We ran r²SCAN on MgAg2MoSe4 (I-4, #82) (remark: not the ground state) and found that its θ_D from the mean sound velocity is 171.2 K.
We ran PET-MAD-S 1.6 (machine-learned potential) on TaNb2MoC4 (P1, #1) (ordered, space group P1) and found that its θ_D from the mean sound velocity is 571.9 K.
We ran GGA-PBEsol on Zr2Ag (Cmmm, #65) and found that its θ_D from the mean sound velocity is 226.9 K.
When Rb2K2CdP2 (R-3m, #166) is calculated with r²SCAN, the θ_D from the mean sound velocity is 169.9 K.
We ran HSE on IrPt (I4_1/amd, #141) and found that its θ_D from the mean sound velocity is 358.5 K.
When BaTaP2 (R-3m, #166) is calculated with GGA-PBEsol, the θ_D from the mean sound velocity is 319.1 K.
When Sc3Au2Al2Zn2 (Cm) is calculated with GGA-PBEsol, the θ_D from the mean sound velocity is 341.5 K.
When Sr5Bi2OS (P4/mmm, #123) is calculated with r²SCAN, the θ_D from the mean sound velocity is 243.8 K.